Computed values

Q: What does PBE give for SnGe$_5$N$_8$ (Pm, #6) (remark: doubtful: it includes the strain energy of another functional's geometry)?
A: The alloy formation enthalpy from the P63/m parent compounds Sn$_3$N$_4$ and Ge$_3$N$_4$ is 38.11 meV atom⁻¹.